Calculated properties

## adsorbed cyclo[CH(SiI2)CHCHCHCH] → adsorbed cyclopentadienyl + adsorbed SiI2 on MoSi2(110) in its tetragonal form, Mo/Si-terminated
rev-vdW-DF2 results
Si-C distance in the transition state (breaking bond): 2.73 Å
magnitude of the transition state's imaginary frequency (rigid slab): 29 cm-1
net Bader charge on the adsorbate in the transition state: -1.47 e
zero-point correction to the forward barrier: -0.04 eV